| crystal | space group | theory | result |
|---|---|---|---|
| SmMn4Co8 | I4/mmm | DFT (r2SCAN) | closest Co–Co contact distance 2.27 Å; d_NN(Mn–Co) 2.43 Å; d_NN(Sm–Co) 3.00 Å |
| YScCu10 | Pmmm | DFT (r2SCAN) | closest Cu–Cu contact distance 2.43 Å; d_NN(Sc–Cu) 2.77 Å; d_NN(Y–Cu) 2.87 Å |
| K8P2S | Immm | r²SCAN+rVV10 | d_NN(K–S) 3.15 Å; closest K–K contact distance 3.23 Å; d_NN(K–P) 3.32 Å |
| Rb2NaCdF6 | Fm-3m | DFT (r2SCAN) | d_NN(Cd–F) 2.12 Å; d_NN(Na–F) 2.22 Å; d_NN(Rb–F) 3.08 Å |
| YPd2Ga2 | I4/mmm | DFT (r2SCAN) | d_NN(Pd–Ga) 2.50 Å; d_NN(Y–Pd) 3.20 Å |
| MgFe3Ru3P4 | P-6m2 | DFT (r2SCAN) | d_NN(Ru–P) 2.31 Å; d_NN(Fe–P) 2.38 Å; d_NN(Mg–P) 2.77 Å |
| RaSi7P10 | P1 | DFT (r2SCAN) | d_NN(Si–P) 2.19 Å; d_NN(Ra–P) 3.46 Å |
| DyI3 | C2/m | r²SCAN+rVV10 | d_NN(Dy–I) 3.02 Å |